compound & case & functional & remark & result \\
\hline
N vacancy near the SiO$_2$/GaN interface, polar faces of GaN & interface 2: N-polar GaN(000$\bar{1}$) against SiO$_2$, site 3.2 Å into GaN with 4 Ga neighbours & HISS & one site in one model; the same calculation in HSE06 missed its lab check & trap energy E$_T$ − E$_V$ for the +1/-1 transition, with respect to the GaN valence band 3.45 eV \\
V_Ga near the HfO$_2$/(0001)-oriented GaN interface & interface 1: Ga-polar GaN(0001) against HfO$_2$, site 3.5 Å into GaN with 4 N neighbours & TASK & one site in one model; one charge is only metastable; the defect moves or rebonds away from this site; includes a wider rearrangement of the stack; not converged with the cell's size; an unsure charge correction; the same calculation in HSE06 missed its lab check & trap energy E$_T$ − E$_V$ for the +4/+3 transition, with respect to the GaN valence band -0.19 eV \\
near-interface H_i at the GaN(0001)/pseudomorphic Al$_{0.5}$Ga$_{0.5}$N interface & 2.6 Å into the Al0.5Ga0.5N from interface 2, the N face, (000-1), of GaN against Al0.5Ga0.5N, bonded to 1 Ga + 1 N at charge +1, bonded to 1 Al + 2 Ga at charge -1 & HSE06 & one site in one model; this method missed its lab check & trap energy E$_T$ − E$_V$ for the +1/-1 transition, with respect to the GaN valence band 2.68 eV; trap level (+1/-1) below E$_C$ of GaN 0.53 eV; trap energy E$_T$ − E$_V$ for the +1/-1 transition, with respect to the Al$_{0.5}$Ga$_{0.5}$N valence band 3.08 eV; trap level (+1/-1) below E$_C$ of Al$_{0.5}$Ga$_{0.5}$N 1.07 eV \\